First-principles data

a-Se<sub>45</sub>Ge<sub>28</sub>As<sub>22</sub>Sb<sub>5</sub> was studied in r²SCAN with HSE06's shift (remark: a learned potential made the glass; this method failed a lab check: Tauc gap, between like materials), where its theoretical Tauc gap equals 1.10 eV.